1. Ba2CaCeGd2Cu2Ti2O14 (P4mm): r2SCAN+U ⟨q_Bader⟩(O) -1.31 e
2. Sc2Ru3Al (P6_3/mmc): r2SCAN meta-GGA ⟨q_Bader⟩(Sc) 1.54 e, ⟨q_Bader⟩(Ru) -1.53 e, ⟨q_Bader⟩(Al) 1.50 e
3. Cu4PdS4 (I-42m): r2SCAN meta-GGA ⟨q_Bader⟩(Cu) 0.62 e, ⟨q_Bader⟩(Pd) 0.16 e, ⟨q_Bader⟩(S) -0.66 e
4. Cu7Zn5 (Cm): r2SCAN meta-GGA ⟨q_Bader⟩(Cu) -0.10 e, ⟨q_Bader⟩(Zn) 0.14 e
5. Sr2AuIn6 (P-3m1): r2SCAN meta-GGA ⟨q_Bader⟩(Sr) 1.34 e, ⟨q_Bader⟩(Au) -1.07 e, ⟨q_Bader⟩(In) -0.27 e
6. Fe2CoRh (P4/mmm): r2SCAN meta-GGA ⟨q_Bader⟩(Fe) 0.48 e, ⟨q_Bader⟩(Co) -0.13 e, ⟨q_Bader⟩(Rh) -0.83 e
7. Ca3Pt2In (Immm): r2SCAN meta-GGA ⟨q_Bader⟩(Ca) 1.35 e, ⟨q_Bader⟩(Pt) -1.85 e, ⟨q_Bader⟩(In) -0.34 e
8. Y6GeC2S3 (C2/m): r2SCAN meta-GGA ⟨q_Bader⟩(Y) 1.84 e, ⟨q_Bader⟩(Ge) -1.93 e, ⟨q_Bader⟩(C) -2.30 e, ⟨q_Bader⟩(S) -1.50 e